Simulation summary

| compound | space group | case | method | ¹³C isotropic hyperfine parameter a_iso [MHz] | b(¹³C) (where A∥ = a + 2b) [MHz] | net unpaired spin inside the atomic Voronoi polyhedron [electrons] | PAW-sphere s spin population of the atom [electrons] | p-projected spin magnetization within the atom's PAW sphere [electrons] |
|---|---|---|---|---|---|---|---|---|
| 3C-carborundum | F-43m, No. 216 | V_Si–H_i, 3C polytype, charge -1, spin 1, about C3v symmetry, nucleus: C with 4 Si at 1.87 to 1.91 Å, 2.97 Å from the atom with the most spin, mean of 3 alike | HSE | 5.12 | 1.38 | 0.024 | 0.002 | 0.013 |